First-principles data

loss of one H atom from adsorbed CH<sub>2</sub>CHCCH<sub>2</sub>O to the Ru(10-15) surface, leaving CHCHCCH<sub>2</sub>O* and H*
functional: rev-vdW-DF2
r(C···H) of the scissile bond in the transition structure: 1.54 angstrom
magnitude of the imaginary frequency at the transition state in the rigid-slab approximation: 797 cm-1
Bader charge on the adsorbate in the transition state (net): -1.15 e
zero-point energy correction to the forward activation energy: -0.15 eV

loss of one H atom from adsorbed CH<sub>2</sub>OH to the Mo(111) surface, leaving CHOH* and H*
functional: rev-vdW-DF2
r(C···H) of the scissile bond in the transition structure: 1.66 angstrom
magnitude of the imaginary frequency at the transition state in the rigid-slab approximation: 861 cm-1
Bader charge on the adsorbate in the transition state (net): -0.82 e
zero-point energy correction to the forward activation energy: -0.15 eV